Simulation summary

With DD-PBE0 on HSE06 geometries, we obtain for the (H$_{i}$ + Si$_{Ge}$) complex in germanium (at the measured lattice, charge 0, spin 1/2, about C3v symmetry, nucleus: Ge with 4 Ge at 2.43 to 2.45 Å, 3.71 Å from the atom with the most spin, mean of 3 alike) (remark: this charge is never the stable one; probably depends on the cell's size; the isotropic part lacks core polarization) a ⁷³Ge Fermi contact hyperfine interaction of -12.9 MHz and a ⁷³Ge anisotropic hf coupling A$_{aniso}$ (A∥ = A$_{iso}$ + 2A_aniso) of 0.17 MHz.